Crystal  Case  Theory  Remark  Result
otherwise H-saturated Si(110)  reaction GeH3C4H9(g) → GeH2C4H9* + H* (dissociative adsorption) at two bonded surface atoms (bare Si and bare Si), surface supercell of 1.25 nm²  rev-vdW-DF2//r²SCAN+rVV10  r2SCAN+rVV10 missed its lab check on barriers  activation barrier (from the adsorbed state) 0.43 eV; transition-state energy (relative to the separated reactants) -0.22 eV; overall barrier (largest rise from any state to a later one) 0.43 eV
α-cristobalite SiO2(101) with 4.9 single silanols per nm²  reaction B-O-H* + Hf(NMe2)4 → B-O-Hf(NMe2)3* + HNMe2 (next cycle's ligand exchange; following O-H* + BCl3 → O-BCl2* + HCl and then O-BCl2* + H2O → O-BCl(OH)* + HCl and then O-BCl(OH)* + H2O → O-B(OH)2* + HCl; the grafted B is bonded to one O of the surface), 1.63 nm² cell  HSE06-D3(BJ)//r²SCAN+rVV10  r2SCAN+rVV10 missed its lab check on barriers; a lower path may exist  activation barrier (from the adsorbed state) 0.56 eV; transition-state energy (relative to the separated reactants) -1.28 eV; reverse barrier (from the adsorbed products) 1.43 eV; overall barrier (largest rise from any state to a later one, desorption included) 1.61 eV
Si₀.₅Ge₀.₅(100) (2×1) reconstruction with one H on each atom of the dimers  etch step (*Ge)2GeF2 + HF(g) + H2O(g) → (*Ge)GeF3 + *GeH + H2O(g) (HF breaking the Ge-Ge back bond, with H2O as the proton's relay; once the site has reacted with 1 HF), cell area 1.22 nm²  ωB97M-V//r²SCAN+rVV10  r2SCAN+rVV10 missed its lab check on barriers; one random arrangement of the alloy  activation barrier (from the adsorbed state) 1.95 eV; transition-state energy (relative to the separated reactants) 0.97 eV; reverse barrier (from the adsorbed products) 1.46 eV
Ge(100)-(2×1), with one H on each dimer atom  etch step (*Ge)2(*GeH)GeH + MeOH(g) → (*Ge)2(*GeH)Ge(OCH3) + H2(g) (MeOH replacing H), 1.28 nm² cell  HSE06-D3(BJ)//r²SCAN+rVV10 with a ωB97M-V cluster correction  r2SCAN+rVV10 missed its lab check on barriers  activation barrier (from the adsorbed state) 1.90 eV; transition-state energy (relative to the separated reactants) 1.60 eV; reverse barrier (from the adsorbed products) 1.79 eV; overall barrier (largest rise from any state to a later one, desorption included) 1.90 eV